DFT results

crystal  space group  functional  result
Mo₃CoB₃  Cmcm  r2SCAN meta-GGA  ΔHf -0.48 eV atom⁻¹
ZrSeS  P21/m  diffusion Monte Carlo on cohesion (with LDA's fixed nodes)  E_coh (DMC) 5.484 eV atom⁻¹